First-principles data

formula; space group; case; functional; remark; result
an extra Au atom in amorphous HfSiO4; -; charge -1, Fermi level at mid-gap, mean over cells' lowest sites; r2SCAN meta-GGA; "not checked against measurements; a learned potential made the glass"; "solution energy referenced to bulk Au 2.09 eV; solution energy referenced to the isolated Au atom -1.34 eV"
non-crystalline TiSi2O6; -; one He atom, lowest-energy solute site in one amorphous cell, centred 2.87 Å from the nearest atom of the solute-free host, minimum solute–host separation r(He–O) = 3.11 Å; PBE0-D3(BJ) on r2SCAN+rVV10 geometries; "not checked against measurements; a learned potential made the glass; bonds of the glass change; counted from a lower form of the glass"; solution energy E_sol (gas-phase reference, negative = bound) -0.06 eV
MoP; P-6m2; bismuth substitutional on phosphorus, Δμ_i ≤ 0 and vacancy E_f ≥ 0 as the only bounds on the rich limits, no limits from other compounds; optB86b-vdW on r2SCAN geometries; not checked against measurements; "defect formation energy of dissolved Bi, Mo-rich chemical potentials, bulk Bi reference 3.15 eV; defect formation energy of dissolved Bi, P-rich chemical potentials, bulk Bi reference 4.52 eV"
TaN; P-6m2; hafnium substitutional on tantalum, Δμ_i ≤ 0 and vacancy E_f ≥ 0 as the only bounds on the rich limits, no limits from other compounds; optB86b-vdW on r2SCAN geometries; not checked against measurements; "defect formation energy of dissolved Hf, Ta-rich chemical potentials, bulk Hf reference -0.36 eV; defect formation energy of dissolved Hf, N-rich chemical potentials, bulk Hf reference -3.03 eV"
RuTi; Pm-3m; manganese substitutional on ruthenium; optB86b-vdW on r2SCAN geometries; not checked against measurements; defect formation energy of dissolved Mn, chemical potentials fixed by bulk Mn and bulk Ru 0.61 eV
interstitially incorporated Ag in amorphous Si4O5N2; -; charge q = -1, E_F − E_VBM = E_g/2, mean of the per-cell minimum-energy sites; PBEsol on r2SCAN geometries; "not checked against measurements; a learned potential made the glass"; "solution energy referenced to bulk Ag 2.25 eV; solution energy referenced to the isolated Ag atom -0.83 eV"
interstitially incorporated Ir in amorphous Na2Si2O5; -; charge q = -1, E_F − E_VBM = E_g/2, mean of the per-cell minimum-energy sites; PBEsol on r2SCAN geometries; "not checked against measurements; a learned potential made the glass"; "solution energy referenced to bulk Ir 4.89 eV; solution energy referenced to the isolated Ir atom -3.48 eV"
Ti2AlN; P63/mmc; rhodium substitutional on titanium; PBEsol on r2SCAN geometries; not checked against measurements; defect formation energy of dissolved Rh, chemical potentials fixed by bulk Rh and bulk Ti 2.11 eV
Pd2Si; P-62m; molybdenum substitutional on silicon, lowest-energy inequivalent site; optB86b-vdW on r2SCAN geometries; not checked against measurements; defect formation energy of dissolved Mo, chemical potentials fixed by bulk Mo and bulk Si 3.41 eV
MoN; Pnma; bound Cl–vacancy pair, with the vacancy on the Mo site,, V_Mo-trapped Cl, 5 Mo/6 N coordination, host N relaxed away from lattice sites, V_Mo formation counted, referenced to Cl2(g) and pure Mo; PBEsol on rescaled r2SCAN geometries; "not checked against measurements; the defect's cell may have distorted, which slightly raises its energy"; "solution energy without ZPE correction 5.18 eV; energy of dissolution (r2SCAN ZPVE included) 5.22 eV"
extra cobalt atom in organosilicate glass (SiCOH) with one methyl group per three Si; -; charge state q = 0, lowest-energy site per supercell, averaged over supercells; PBEsol on r2SCAN geometries; "not checked against measurements; the glass is a bond-switching model"; "solution energy referenced to bulk Co 4.47 eV; solution energy referenced to the isolated Co atom -1.35 eV"
Ta2AlC; P63/mmc; interstitial F, most stable site, F next to 3 Al and 2 Ta, F taken from HF with release of H2; RPBE on rescaled r2SCAN geometries; not checked against measurements; "solution energy without ZPE correction 0.96 eV; energy of dissolution (r2SCAN ZPVE included) 0.89 eV"
Hf; P63/mmc; substitutional lanthanum; RPBE on r2SCAN geometries; not checked against measurements; solution energy of La relative to bulk La 1.09 eV
NbAl3; I4/mmm; bound Cl–vacancy pair, with the vacancy on the Nb site,, relative to the defect-free crystal, Cl adjacent to 8 Al, HCl as Cl source and H2 as by-product, pure Nb as reservoir for the removed Nb; r2SCAN+rVV10 on rescaled r2SCAN geometries; not checked against measurements; "solution energy without ZPE correction 4.06 eV; energy of dissolution (r2SCAN ZPVE included) 4.05 eV"
non-crystalline ZrSiO4; -; one triplet O2 molecule, most stable location in one simulation box, center-to-nearest-atom distance in undisturbed glass: 2.75 Å, shortest O···O contact: 2.85 Å; r2SCAN+rVV10; "not checked against measurements; a learned potential made the glass; the search can miss sites where the gas takes an electron or reacts"; "solution energy E_sol (gas-phase reference, negative = bound) -0.30 eV; ZPE correction to E_sol 0.03 eV"
NiAl; Pm-3m; Os on Ni's site, rich limits set by the pure elements or spontaneous vacancies, ignoring other compounds; PBEsol on r2SCAN geometries; not checked against measurements; "defect formation energy of dissolved Os, Ni-rich chemical potentials, bulk Os reference 0.71 eV; defect formation energy of dissolved Os, Al-rich chemical potentials, bulk Os reference -0.41 eV"